Sr$_{2}$Rh$_{5}$Sb$_{4}$ (Fmmm, orthorhombic), Bi-on-Sb substitution, site fraction 1/12; r2SCAN meta-GGA; energy of substitution: 0.84 eV